Computed values

## a-InGaZnO4 at a low density of 4.75 g/cm³, Ga atom (bonded to 4 O; 2.47 Å from the defect) at interstitial H (charge +1; as a hydroxyl; nearest metals Ga at 2.5 Å, Ga at 2.7 Å, In at 2.8 Å, Ga at 3.3 Å and Ga at 3.9 Å)
DFT (r2SCAN) results
remark: not checked against measurements; a learned potential made the glass; includes a lasting rearrangement of the glass; without the cell's charged background, about 0.2 eV higher per unit of positive charge; with the core hole its sign may differ
initial-state ΔBE(Ga 1s) vs. the Ga mean in the defect-free film: 0.30 eV
Ga 1s binding energy shift without final-state effects, relative to the same atom in the absence of the defect: 0.07 eV